Calculated properties

[r2SCAN molecular dynamics] (2×1)-reconstructed Si(100) surface with one Cl per dimer atom, of which 3.4 per nm² are then replaced with F, recoil ejection of SiF from the surface, kick along the outward normal to the group SiF as a whole, which has 3 Si-Si bonds to the surface and whose Si lies 1.93 Å below the highest atom, 1.18 nm² cell at 0 K, one trajectory after a recoil of 8.091 eV: SiF displacement along the outward normal at t = 112.05 fs = 3.53 Å, SiF displacement along the outward normal at t = 141.48 fs = 4.02 Å